1. gaseous Ni(Me-amd)2⁺, doublet, cation of: bis(N,N'-dimethylacetamidinato)nickel: ωB97X-D3(BJ) shortest Ni–N bond length (central atom to ligand) 1.850 Å, longest Ni–N distance from the central atom to a ligand 1.864 Å, minimum N-Ni-N angle 70 degrees, max. bond angle N-Ni-N 179 degrees